DFT results

Ni2Al3 in No. 164, nickel self-interstitial by r2SCAN + transition-state theory with r2SCAN vibrations (remark: this method missed its lab check on diffusion in compounds) → log10 of the defect diffusivity in the basal plane in cm²/s at 300 °C -24.3
HCl adsorbed on Al/Ir-terminated IrAl(110) by r2SCAN+rVV10//rev-vdW-DF2 (remark: the same calculation in rev-vdW-DF2 missed its lab check) → energy of adsorption (negative = exothermic) -0.28 eV
unsupported (110) nanosheet comprising 8 cationic layers of m-Hf0.5Zr0.5O2 (P21/c), Hf/Zr in alternate layers, double-sided adsorption, 3 H2O per side, cell area 38 Å² by LDA on r2SCAN+rVV10 geometries (remark: not checked against measurements) → energy with respect to the bulk monoclinic (P21/c) phase and isolated H2O at 0 K -192.6 meV per cation, energy of the uncleaved crystal above the bulk monoclinic phase (space group P21/c) 0.3 meV per cation
4H-silicon carbide in No. 186, chlorine–oxygen defect pair (Cl_C–O_i), 4H polytype, charge 0, spin 1/2, on the quasi-cubic site of C, about Cs symmetry, nucleus: O with 3 Si at 1.68 to 1.99 Å, part of the defect, 3.91 Å from the atom with the most spin by r2SCAN on HSE06 geometries (remark: in a test radical the isotropic part was over 25% off the all-electron value) → ¹⁷O A_iso -2.33 MHz, ¹⁷O axial hyperfine parameter b with A∥ = a + 2b -0.18 MHz
the third transition state in the aqueous cleavage of the Si-O bond of Si(OH)F2-OSiH3 (a cluster model of SiO2) by water (helped by HF), 3 further explicit waters, etchant at 1 mol/L, associative path; at this point: H transfer by B3LYP-D4/C-PCM → Si–O(leaving group) distance 1.844 angstrom, unsigned wavenumber of the imaginary mode 525 1/cm
β-Si3N4(0001) with 6.0 OH and 6.0 NH per nm², reaction O-H* + Hf(NEtMe)4 → O-Hf(NEtMe)3* + HNEtMe (Hf(NEtMe)4 = tetrakis(ethylmethylamido)hafnium), 1.50 nm² cell, gas at 10 Pa by transition-state theory on HSE06-D3(BJ)//r2SCAN+rVV10 (remark: r2SCAN+rVV10 missed its lab check on sticking probabilities; an upper limit; no saddle was found; the slab has a lower form) → log10(r_net / s⁻¹) per site at 150 °C, competing reactions neglected 4.1, log10(r_net / s⁻¹) per site at 250 °C, competing reactions neglected 4.1, log10(r_net / s⁻¹) per site at 350 °C, competing reactions neglected 4.0, log10(r_net / s⁻¹) per site at 450 °C, competing reactions neglected 4.0
the gas-phase ligand exchange AlH(CH3)2 + Si2H6 → AlH2(CH3) + CH3SiH2SiH3 by transition-state theory with Eckart tunneling on r2SCAN-D4//ωB97X-D3(BJ) (remark: not checked against measurements) → log10 rate constant (cm3 molecule-1 s-1, 100 °C, high-P limit) -26.1, log10 rate constant (cm3 molecule-1 s-1, 200 °C, high-P limit) -23.7, log10 rate constant (cm3 molecule-1 s-1, 300 °C, high-P limit) -22.1, log10 rate constant (cm3 molecule-1 s-1, 400 °C, high-P limit) -21.0
low quartz (silica), fluorine–vacancy defect pair (F_O–V_O), charge -1, atom: O with 2 Si at 1.59 to 1.75 Å, 2.4 Å from the defect by r2SCAN → ground-state q_Bader(O) -1.61 e, defect-induced change in the Bader charge on oxygen 0.01 e
HfO2 (polar orthorhombic Pca2₁) doped with Ca on 3.12% of the cation sublattice and charge-balanced by vacancies on 1.56% of O sites, (111) film, 0% biaxial strain, Hf31CaO63 SQS cell, single domain, axis 1 = long axis, axis 3 ∥ P (fluorite reference) by PBEsol (remark: not checked against measurements) → piezoelectric charge constant d33,f of a clamped film, perpendicular to the film plane -1.83 pm/V
CH3C(CH2)CH3* dissociation to CH3C(CH2)CH2* + H* at the (111) surface of molybdenum by rev-vdW-DF2 → d_TS(C-H), breaking bond 1.50 angstrom, magnitude of the imaginary vibrational wavenumber at the saddle point, slab kept rigid 912 1/cm, Bader charge on the adsorbate in the transition state (net) -0.88 e, ZPE(TS) − ZPE(reactant state) -0.12 eV
O⁻ + In channel in DEA to gaseous InO by CCSD(T)//ωB97X-D3(BJ) (remark: not checked against measurements) → thermochemical threshold at 0 K 1.90 eV
the gas-phase dissociative ionization e⁻ + NiOBr → NiO + Br⁺ + 2 e⁻ by r2SCAN-D4//ωB97X-D3(BJ) (remark: not checked against measurements) → thermochemical threshold at 0 K 15.03 eV
the reactant complex of the gas-phase protolysis MoO2Br2 + (CH3)3CNH2 → MoO2((CH3)3CNH)Br + HBr, singlet by ωB97M-V//ωB97X-D3(BJ) (remark: not checked against measurements) → enthalpy relative to the separated reactants at 298 K -81.7 kJ mol⁻¹
the product complex of the gas-phase reaction Zr(N(CH3)2)4 + HOSiH2OSiH2OH → Zr(OSiH2OSiH2OH)(N(CH3)2)3 + HN(CH3)2, singlet; path: proton relay through the neighboring OH; second reactant: a molecular model of a pair of neighbouring silanols; surface modeled: silica by ωB97X-D3(BJ) → Zr–N separation for the bond that undergoes scission in the reaction 2.51 angstrom, MBO of the Zr–N bond that breaks in the reaction 0.28, H–O separation for the bond that undergoes scission in the reaction 3.66 angstrom, MBO of the H–O bond that breaks in the reaction 0.00, Zr-O bond distance (bond that forms during the reaction) 2.04 angstrom, zirconium-oxygen bond order from Mayer analysis for the bond that the reaction forms 0.74
low-density amorphous InGaZnO4 (5.53 g/cm³), Ga atom (neighbours O at 1.80, 1.85 and 1.96 Å; H at 1.56 Å; nearest metal Zn at 2.81 Å; 1.56 Å from the defect) at interstitial H (charge -1; as H on metal; nearest metals Ga at 1.6 Å, In at 2.5 Å, In at 2.5 Å, Zn at 2.6 Å and Ga at 2.6 Å) by HSE06 on r2SCAN geometries (remark: such values missed their lab check; a learned potential made the glass; usually not the lowest form at this charge) → quadrupole interaction constant C_Q of the ⁷¹Ga nucleus 25.5 MHz, quadrupolar asymmetry parameter η_Q 0.48
gas-phase electron-impact dissociative ionization e + SnH2(NH2)2 → SnH(NH2)2⁺ + H + 2e by PBE0-D3(BJ)//ωB97X-D3(BJ) (remark: not checked against measurements) → thermochemical threshold at 0 K 9.54 eV
HfO2 (polar orthorhombic Pca2₁) doped with Y on 6.25% of the cation sublattice and charge-balanced by vacancies on 1.56% of O sites, (111) film, +2% biaxial strain, Hf30Y2O63 SQS cell, single domain, axis 1 = long axis, axis 3 ∥ P (fluorite reference) by r2SCAN (remark: not checked against measurements) → second-order elastic constant C11 257 GPa, second-order elastic constant C22 370 GPa, second-order elastic constant C33 371 GPa, second-order elastic constant C23 107 GPa, second-order elastic constant C13 61 GPa, second-order elastic constant C12 89 GPa
wurtzite GaN with Ca on 6.25% of the cation sites and compensating vacancies on 2.08% of the N sites, stress-free, one quasi-random Ga45Ca3N47 cell by r2SCAN+rVV10 → Bader charge of Ga (average) 1.65 e, Bader charge of Ca (average) 1.45 e, Bader charge of N (average) -1.67 e
2H-WSe2 in P63/mmc, Mn on W's site by DD-RSH-CAM → r_min(Mn–Se), charge state q = -2 2.60 angstrom, manganese displacement from the lattice site in the -2 charge state 0.07 angstrom
near-interfacial V_O defect with one H atom added, a-SiO2 on a-InGaZnO4, depth in a-SiO2 = 0.3 Å, relative to interface 1 by r2SCAN (remark: one site in one model; a nearby site is lower; a lower state of another sort isn't counted; the passivant doesn't stay bonded at the defect; its depth differs with its charge; not checked against measurements) → E_b(H) at E_F = E_V of a-InGaZnO4 (vs. free H atom, E_b > 0 means bound) 4.22 eV, E_bind of H (isolated-atom reference, positive = stable against loss of the atom), E_F at mid-gap of amorphous InGaZnO4 3.46 eV
cubic Sc2O3 in Ia-3, S on O's site by DD-RSH-CAM → r_min(S–Sc), charge state q = 0 2.32 angstrom, sulfur displacement from the lattice site in the 0 charge state 0.31 angstrom
a 3-atom Mg cluster on graphene, lowest form found, unreacted with the surface by rev-vdW-DF2 (remark: the same calculation in r2SCAN+rVV10 missed its lab check) → energy per atom to break the cluster up completely into isolated adatoms on the surface 0.07 eV, reaction energy for cluster(N) → cluster(N−1) + isolated adatom, all adsorbed 0.15 eV, formation energy per metal atom (reference: bulk metal) 1.15 eV, binding energy per atom relative to free atoms (positive = bound) 0.22 eV
GaAs (gallium arsenide) in No. 216, Ga-site C at the 30° As-core Shockley partial, Burgers vector 1/6⟨112⟩, line along ⟨110⟩, glide plane (111), core structure: glide set, with its core atoms paired along the line, one defect per 16.0 Å of line by HSE06 on r2SCAN geometries (remark: the same calculation in r2SCAN missed its lab check in Si) → binding energy to the dislocation (positive = attractive) at a Fermi level 0.12 eV above the VBM 0.40 eV, binding energy to the dislocation (positive = attractive) at a Fermi level 0.93 eV above the VBM 0.88 eV
reaction Si(CH3)(N(C(CH3)(NCH(CH3)2))(CH(CH3)2))* → iPr-amd* + SiCH3* on Cu(111), iPr-amd: N,N'-diisopropylacetamidinate by r2SCAN+rVV10//rev-vdW-DF2 (remark: the same calculation in rev-vdW-DF2 missed its lab check) → intrinsic activation energy of the surface step, from the adsorbed reactant 0.42 eV
the gas-phase dissociative ionization e⁻ + AlCl2(OCH2CF3) → AlCl2 + OCH2CF3⁺ (rearranged) + 2 e⁻ by ωB97M-V//ωB97X-D3(BJ) (remark: not checked against measurements) → thermochemical threshold at 0 K 12.88 eV
AlMeCl2 adsorbed on amorphous Al2O3 with 7.2 OH per nm², molecularly adsorbed at 0.90 per nm² by rev-vdW-DF2//r2SCAN+rVV10 (remark: not checked against measurements; one small patch, and a learned potential made the glass; counts from the monomer, though the vapour can be largely dimers; the surface is metastable, as it has a lower form) → adsorption energy, defined as E(adsorbate/surface) − E(surface) − E(free adsorbate) -2.24 eV
gas-phase reaction Pd(Me-amd)2 → Pd(Me-amd) + Me-amd, Me-amd: N,N'-dimethylacetamidinato by PBE0-D3(BJ) (remark: not checked against measurements) → ΔH_diss(298 K) of the bond 325.6 kJ mol⁻¹, entropy of reaction at 298 K and 1 bar 222 J/(mol K)
zircon-type hafnium silicate, fluorine substituting for oxygen, charge 0, spin 1/2, about Cs symmetry, nucleus: O with 1 Si at 1.64 Å and 2 Hf at 2.10 to 2.29 Å, 2.85 Å from the atom with the most spin, mean of 2 alike by r2SCAN on HSE06 geometries (remark: this charge is never the stable one; in a test radical the isotropic part was over 25% off the all-electron value) → ¹⁷O A_iso -50.2 MHz, ¹⁷O axial hyperfine parameter b with A∥ = a + 2b -10.5 MHz
interstitial H near the a-HfO2/a-InGaZnO4 interface, 5.2 Å inside a-HfO2 from interface 1, coordinated by 1 O (q = +1) or 2 Hf (q = -1), E_F = E_V of a-InGaZnO4, H2 molecule reference by HSE06 (remark: one site in one model; not converged with the cell's size; not checked against measurements) → defect formation energy in charge state -1 4.30 eV
BN (boron nitride) in No. 216, oxygen in an interstitial position, net charge: +1, unpaired electrons: 1 by HSE06 (partly with r2SCAN force constants) + T-matrix (remark: not checked against measurements; the defect's scattering is probably a little low; a weak resonance can come from the cell's size; leaves out scattering by the defect's spin or reorientation; from a small supercell, whose images affect the defect strongly) → ν_res for phonon scattering 10 THz
neutral loss of YH(NH2) from rearranged gaseous YH2(NH2)⁺ yielding H⁺ by ωB97M-V//ωB97X-D3(BJ) (remark: not checked against measurements) → energy change on dissociation at 0 K 9.67 eV
bare (0001)-oriented ruthenium surface, ordered monolayer of the phosphonic acid C12H27O3P (R-PO(OH)2 → RPO3* + H2, R = dodecyl), Γ = 3.17 molecules nm⁻², 1/cell by optB88-vdW on rev-vdW-DF2 geometries (remark: not checked against measurements) → monolayer formation energy per molecule from the uncoated substrate and the vapor (negative values favorable) -3.21 eV